Calculated properties

compound & symmetry & case & functional & result \\
\hline
hexagonal GeSi₂C₂Sn & P6₃mc, #186 & As substitutional on Sn (As_Sn), substituted fraction x = 1/8 & PET-OMat-S (machine-learned potential) & substitution energy 1.05 eV \\
rhombohedral Pd₂MgSr & R3̄m, #166 & - & PBEsol & energy of formation -0.54 eV/atom \\